Calculated properties

* Q³ α-cristobalite SiO<sub>2</sub>(101) surface (4.9 SiOH nm⁻²), band of the C-C stretch of CH2 bonded to C and N (2 modes per cell) at the reacting site after the step O-H* + SiMe3(NC4H8) → O-SiMe2(NC4H8)* + CH4, cell area 1.6 nm²: rev-vdW-DF2 (remark: not checked against measurements; the product may have lower forms) infrared intensity (per cell, field normal to the surface) 37 km/mol